crystal, space group, functional, remark, formation energy from the elements [eV atom⁻¹], expt.
In2Te3, P1, r2SCAN+D3(BJ), doubtful, -0.38, "In2Te3 (F-43m): formation enthalpy -47.4 kcal/mol (298 K, combustion calorimetry)"
TiAg2Cu2Te4, C2, optB88-vdW, -, -0.25, -